Computed values

[r2SCAN+D4] monoclinic C22H14N2O2S (No. 15), +1.6% equibiaxial strain in (100) (remark: doubtful): directional harmonic mean hole mass ⟨1/mh*⟩⁻¹ = 6.770 m_0